Simulation summary

CaMgP2Se6 (space group R3), 2D sheet, 3 monolayers by rVV10 → ionization energy 6.27 eV
Ag2In2Se3Te (space group C2), point defect As_Te, 1 out of 4 by LDA (remark: doubtful: it includes the strain energy of another functional's geometry) → substitution energy 0.98 eV
SrMnZrN3 (space group P21/m), (010) facet, slab thickness = 9.9 Å by r2SCAN → net moment 0.39 μB/atom
Sc7As2Te2 (space group Imm2), neutral As vacancy, 33-atom cell by r2SCAN → mean outward shift of the defect site's first shell of neighbours -0.083 Å, largest shift of a host atom 0.288 Å
SrRu2Ge2 (space group I4/mmm) by PBEsol (remark: doubtful: it relaxed to a cell whose proportions differ from the given one's by over 8%) → density of states within about 0.4 eV of the Fermi level 0.528 states/eV per atom
PbCdI4 (space group C2/m), sheet, 1 layer by LDA (remark: doubtful: it includes the strain energy of another functional's geometry) → energy of formation -0.85 eV/atom
Co2Ag2Cu (space group R3m), (11-20) facet, slab thickness = 4.0 Å by PBEsol → net moment 0.74 μB/atom
Co6Pd (space group R-3m), point defect Ni_Co (site 1 of 3), 16.7% Ni-doped by PBEsol → density of states within about 0.4 eV of the Fermi level 1.114 states/eV per atom, spin polarisation near the Fermi level -65.29 %, net spin moment of the cell 9.295 μB, largest spin moment on one atom 1.796 μB